The recoil ejection of Hf from the surface of m-HfO₂(1̄11) (bare, then O exchanged for 2 Cl, 3.1/nm²) (kick along the outward normal to the Hf atom, which has 5 Hf-O and 1 Hf-Cl bonds to the surface and lies 2.63 Å below the highest atom, 1.31 nm² cell at 0 K, one trajectory after a recoil of 22.56 eV, the departing fragment being the kicked atoms with any ligands that hung on them, less any that have broken away) was studied in r2SCAN molecular dynamics (remark: may be off, as the trajectory didn't conserve energy well), where its F_restore on the departing fragment, t = 456.04 fs equals -0.60 eV/Å.